Calculated properties

- an isolated pair of neutral H and Re atoms, lowest electronic state found, head-on collision, by centre-of-mass energy: scalar-relativistic CCSD(T) (remark: not checked against measurements) r_min(E = 300 eV) 0.3704 Å, r_min(E = 1000 eV) 0.223 Å, r_min(E = 3000 eV) 0.1294 Å